Computed values

the reaction Mo(N(CH3)2)4* + H* → Mo(N(CH3)2)3* + HN(CH3)2* on Si-terminated Mo5Si3(110) was studied in rev-vdW-DF2 (remark: a lower path, on which other bonds change too, may exist; a much lower path may exist), where its Mo-N separation at the saddle point for the dissociating bond equals 2.30 angstrom, its d_TS(N-H), forming bond equals 1.62 angstrom, its transition-state imaginary-mode wavenumber with immobile slab atoms, sign dropped equals 805 cm-1, its q_Bader(ads) at the TS equals -0.57 e and its ZPE(TS) − ZPE(reactant state) equals -0.04 eV.
the reaction Mo((CH3)3CN)2(NH2)* → Mo((CH3)3CN)2* + NH2* on Mo/N-terminated β-Mo2N(001) was studied in rev-vdW-DF2 (remark: the program warned about an electronic state), where its Mo-N separation at the saddle point for the dissociating bond equals 2.90 angstrom, its transition-state imaginary-mode wavenumber with immobile slab atoms, sign dropped equals 186 cm-1, its q_Bader(ads) at the TS equals -1.23 e and its ZPE(TS) − ZPE(reactant state) equals -0.08 eV.